Simulation summary

According to LAK on r²SCAN geometries, an O atom (bonded to 2 In, 1 Ga and 1 Zn; 2.93 Å from the defect) at interstitial H (charge -1; as a hydroxyl; nearest metals Zn at 2.3 Å, Zn at 2.5 Å, In at 2.6 Å, In at 2.6 Å and Ga at 3.0 Å) in amorphous InGaZnO4 (cooled at 3 K/ps) (remark: such values missed their lab check; a learned potential made the glass; it may ionize in a larger cell; metals trap two of the electrons, and in HSE06 such forms are almost never as stable as charge +1) has a C_Q (e²qQ/h) of ¹⁷O of 1.08 MHz.